With PBEsol, we obtain for interstitially dissolved nitrogen at the asymmetric 70° boundary between (10 -6 -4 1) and (8 -6 -2 -9) facing planes in hcp ruthenium (rank 92 among 130 sites, lowest MLIP energy first, solute density 0.99 nm⁻²) (remark: not checked against measurements) a solute segregation energy with respect to the most stable solute site in bulk Ru (negative for attraction) of -0.43 eV.